Calculated properties

Formula  Symmetry  Case  Functional  Theoretical band gap [eV]
S6 Sn2 Te1  P$\bar{3}$1m, No. 162  isolated sheet, 1-layer  rev-vdW-DF2  1.17